- bond scission of adsorbed CHCCHCHCO that gives CHCCHCHC* and O* on iridium (100): rev-vdW-DF2 C-O bond length in the transition state (breaking bond) 2.02 angstrom, TS imaginary mode frequency with a frozen slab (absolute value) 368 cm-1, Q_ads^TS (Bader, net) -1.13 e, ZPE correction to E_a,fwd -0.04 eV
- the reactant complex of the gas-phase abstraction Cu(P(CH3)3)(acac) + O → Cu(P(CH2)(CH3)2)(acac) + OH, triplet; acac: acetylacetonate: ωB97X-D3(BJ) distance between the C and H atoms whose bond is broken in the reaction 1.10 angstrom, C-H MBO (bond broken on reaction) 0.93, d(O–H) for the bond formed by the reaction 2.62 angstrom, Mayer bond order for the oxygen–hydrogen bond established in the course of the reaction 0.00
- H3PO4-facilitated splitting of the Si–N linkage of SiF3-NHSiH3 (a molecular model of silicon nitride) by water in aqueous media, explicit solvation by 3 further H2O, 1 mol dm⁻³ etchant, by an associative mechanism: B3LYP-D4/C-PCM (remark: this method missed its lab check; ωB97M-V's Si-N barriers are far below those from measured etch rates) Gibbs free energy increase at 25 °C between the two points that define the ωB97M-V barrier 24.3 kJ/mol
- first transition state in the aqueous oxidation of the Si-Sb bond of Si(OH)3-SbH2 (a cluster model of antimony-doped silicon) by H2O2, 3 further explicit waters, etchant at 1 mol/L, multistep oxidation; at this point: Si-O forms and H transfer: B3LYP-D4/C-PCM Si-Sb bond distance (bond to the leaving group) 2.617 angstrom, imaginary frequency (absolute value) 479 cm-1, internuclear distance of the nascent Si–O bond 1.993 angstrom, attack angle relative to the bond to the leaving group 85 deg
- NbB2 in P6/mmm, Sn on Nb's site: RPBE on r²SCAN geometries (remark: not checked against measurements) Sn impurity formation energy, referenced to bulk Sn and bulk Nb 6.67 eV
- Ge(100)(2×1)-I, one I atop each dimer atom, etch step (*Ge)2(*GeI)GeI + HF(g) → (*Ge)2(*GeI)GeF + HI(g) (HF replacing I), 1.28 nm² supercell: HSE06-D3(BJ)//r²SCAN+rVV10 with a ωB97M-V cluster correction (remark: not checked against measurements) E_ads before reaction (negative = bound) -0.18 eV, reaction energy at infinite separation of both reactants and products 0.66 eV, reaction energy from the separated reactants to the adsorbed products, before desorption 0.28 eV, energy change on desorption of the gaseous product 0.38 eV
- monoclinic HfO2, Nb on the Hf site neighboring La on the Hf site, charge +2, spin 1, about C1 symmetry, nucleus: O with 1 O at 2.09 Å and 4 Hf at 2.20 to 2.51 Å, 8.06 Å from the atom with the most spin: HSE06 p-projected spin magnetization within the atom's PAW sphere 0.414 electrons
- a-InGaZnO (In:Ga:Zn = 10:1:1), O atom (bonded to 2 In, 1 Ga and 1 Zn at 1.89 to 2.42 Å), sample 6, generated by quenching, no defect introduced: r²SCAN with semicore states (remark: such values missed their lab check; a learned potential made the glass) ¹⁷O quadrupolar coupling constant C_Q 4.05 MHz
- Ni on an Al site at the Σ9 (221)[1-10] symmetric tilt grain boundary of CsCl-structured RuAl, area per solute atom of 0.80 nm²: RPBE (remark: not checked against measurements) lowest segregation energy, referenced to a substitutional site in bulk RuAl (negative values favour segregation) -0.22 eV
- reaction Ti(C6H6)2* → Ti(cyclo[CCHCHCHCHCH])(C6H6)* + H* on Si-terminated C54-TiSi2(111) precovered with 1.7 C6H6 per nm², supercell area of 1.82 nm²: RPBE//rev-vdW-DF2 (remark: the barrier may be too low, as DFT didn't follow the whole path; the reactant is unbound in this method, so this means little) E_TS − E_IS, with the adsorbed reactant as initial state 0.97 eV
- the gas-phase dissociative electron attachment e⁻ + MoCl2(NCMe)2 → MoCl(NCMe)2 + Cl⁻, NCMe: acetonitrile: ωB97M-V//ωB97X-D3(BJ) (remark: not checked against measurements) thermochemical reaction threshold ΔE(0 K) -0.34 eV
- a-InGaZnO (In:Ga:Zn = 1:4:1), O atom (bonded to 3 Ga; 3.94 Å from the defect) at interstitial H (charge -1; as a hydroxyl; nearest metals Ga at 2.3 Å, Ga at 2.4 Å, Ga at 2.6 Å, Ga at 2.7 Å and Ga at 2.8 Å): r2SCAN (remark: not checked against measurements; a learned potential made the glass; metals trap two of the electrons, and in HSE06 such forms are almost never as stable as charge +1; includes a lasting rearrangement of the glass; without the cell's charged background, about 0.2 eV higher per unit of positive charge; with the core hole its sign may differ) O 1s binding energy shift in the initial-state approximation, relative to the O mean in the pristine film -0.20 eV, ΔE_B(O 1s, initial state) with respect to the same site in the defect-free cell 0.17 eV
- amorphous indium zinc oxide with an atomic In:Zn ratio of 1:1, 36 Zn atoms, sample 7, generated by quenching, no defect introduced: r2SCAN (remark: not checked against measurements; a learned potential made the glass) initial-state contribution to the zinc 1s binding-energy shift, averaged over the 35 atoms bonded to 4 O and referenced to the average of all zinc atoms 0.01 eV
- Ta in Im-3m, interstitial chlorine atom at a ⟨100⟩-type edge dislocation, ⟨100⟩(011) slip system, dislocation line along ⟨011⟩, one defect every 9.3 Å along the dislocation: r²SCAN on PBEsol geometries (remark: this method missed its lab check) E_b to the dislocation, positive if attractive 2.77 eV
- V2N in P-31m, Cr migration by the vacancy mechanism, on V's site, paired with a vacancy of V, rich limits set by the pure elements or spontaneous vacancies, ignoring other compounds: r2SCAN (remark: this method missed its lab check; diffusion in real samples may be far faster) activation energy of diffusion with equilibrium vacancies, V-rich 5.02 eV, activation energy of diffusion with equilibrium vacancies, N-rich 3.38 eV
- Si(100)-(2×1), with one NH2 and one H on each dimer, and every NH2 on the same side of the row, etch step (*Si)2(*SiH)Si(NH2) + HBr(g) → (*Si)2SiBr(NH2) + *SiH2 (HBr breaking the Si-Si dimer bond), 1.18 nm² cell: transition-state theory on rev-vdW-DF2//r²SCAN+rVV10 (remark: r2SCAN+rVV10 missed its lab check on barriers; a higher saddle may lie on the way) log10 of the forward rate per vacant site (s⁻¹) from the gas at a reactant partial pressure of 1 Torr and 250 °C 0.2, log10 of the forward rate per vacant site (s⁻¹) from the gas at a reactant partial pressure of 1 Torr and 600 °C 1.4
- oxygen vacancy in amorphous indium–gallium–zinc oxide (In:Ga:Zn atomic ratio 2:1:1), 171-atom cell, configuration 2: HISS + transition-state theory with r²SCAN prefactors (remark: a learned potential made the glass; not checked against measurements; corrected for the glass's own relaxation) log₁₀ D_q (cm² s⁻¹), q = +2, at 100 °C -17.2, log₁₀ D_q (cm² s⁻¹), q = +2, at 200 °C -13.6, log₁₀ D_q (cm² s⁻¹), q = +2, at 300 °C -11.2, log₁₀ D_q (cm² s⁻¹), q = +2, at 400 °C -9.6
- the Σ3 (77-5)/(-1 -1 11)[1-10] asymmetric tilt grain boundary in fcc Ag: r²SCAN + Landauer transport (remark: this method missed its lab check; may depend on the cell's size) resistance-area product 0.114 fΩ m², 1 − T̄ for electrons incident from the (77-5) grain (T̄ = mean transmission probability) 9.23 %, 1 − T̄ for electrons incident from the (-1 -1 11) grain (T̄ = mean transmission probability) 8.68 %, areal Landauer conductance 0.7867 ×10¹⁵ S/m²
- bare Ru(0001), band of the antisymmetric deformation of CH3 bonded to C (4 modes per cell) at the reacting site before the step ZnEt* → Zn* + Et* (earlier: ZnEt2 dissociates at its bond to Et), 1.0 nm² cell: r²SCAN+rVV10 (remark: such values missed their lab check in r2SCAN+rVV10) harmonic wavenumber of the lowest mode in the band 1461 cm-1, upper end of the band's harmonic frequency range 1483 cm-1
- a-InGaZnO (In:Ga:Zn = 4:2:3), O atom (neighbours Zn at 1.93 Å (which has 5 O), In at 2.06 Å (6 O), In at 2.07 Å (5 O)), pristine structure from quench run 5, 1 eV line broadening, absolute energy scale set by the measured peak of ZnO: LAK with a full core hole on r²SCAN geometries (remark: such values missed their lab check; a learned potential made the glass) X-ray absorption onset E_onset at the O K edge (0.25 Mb criterion) 531.54 eV, center of gravity of the O K-edge absorption from 528 to 548 eV 538.44 eV, O K-edge XANES peak energy (peak 1 of 3) 533.0 eV, energy of the 2nd of 3 peaks in the O K-edge XANES 536.0 eV, energy position of peak 3 of 3 in the O K-edge absorption spectrum 538.3 eV
- α-Al2O3, N on the O site neighboring Mg on the Al site, q = 0, S = 1, approximate C1 symmetry: HSE06 (remark: such values missed their lab check; not corrected for spin contamination) ZFS parameter D (spin-spin only) 42497 MHz, unsigned ZFS E value (electron spin dipolar term only) 407 MHz
- Si4O5N2/Si(001) stack, Si atom (bonded to 1 H at 1.67 Å and 4 Si at 2.34 to 2.47 Å; bonded to the added H; 6.5 Å into the Si from the interface) at interstitial H (charge -1; 7.4 Å into the Si from the interface) in a stack: PBEsol ΔSCF on HSE06 geometries (remark: atoms' shifts narrowly missed their lab check; one small model of the interface; the frozen core made Si's shifts 12% too large in test molecules) silicon 2p core-electron binding energy relative to its average inside the Si with the defect absent -0.43 eV, Si 2p core-level shift in the initial-state approximation, relative to the average for atoms inside the silicon in the absence of the defect -0.45 eV, final-state contribution to the Si 2p core-level shift relative to the mean line inside defect-free Si 0.02 eV
- ZnSe in F-43m, Cu interstitial at the perfect screw (0°) dislocation, b = 1/2⟨110⟩, u = ⟨110⟩, minimum-energy core found, linear defect density of one per 16.0 Å: r2SCAN shortest interatomic distance from Cu in the bulk crystal (charge state +1) 2.49 angstrom, q_Löwdin(Cu), bulk, defect charge +1 0.60 e
- the aqueous oxidation of the Si-Si bond of Si(SiH3)2F-SiH3 (a cluster model of silicon) by ClO⁻, 3 further explicit waters, etchant at 1 mol/L, multistep oxidation: ωB97M-V/SMD//B3LYP-D4 (remark: this method missed its lab check; rough, as its top isn't a saddle; only the oxidant's O transfer was searched, and its Cl transfer may be much faster) gas-phase electronic term ΔE‡_gas of the Gibbs energy of activation at 25 °C -88.0 kJ/mol, continuum solvation contribution to ΔG‡ at 25 °C 53.9 kJ/mol, ΔZPE term of the free-energy barrier ΔG‡ at 25 °C 9.9 kJ/mol, thermal contribution to the activation enthalpy (excluding zero-point energy) at 25 °C -2.6 kJ/mol, −TΔ‡S (25 °C) 60.4 kJ/mol